1. InRuSbO6 [P4_2nm, no. 102]: r2SCAN mean spins with what they induce (Ru) 2 μB
2. MnNb3Se6 [P6_322, no. 182]: r2SCAN electrons per atom (filled shells, Mn 3d) 5.4, band centre from the Fermi level (filled shells, Mn 3d) -3.43 eV, electrons per atom (filled shells, Nb 4d) 4.2, band centre from the Fermi level (filled shells, Nb 4d) -2.69 eV, electrons per atom (filled shells, Se 4p) 4.4, band centre from the Fermi level (filled shells, Se 4p) -3.55 eV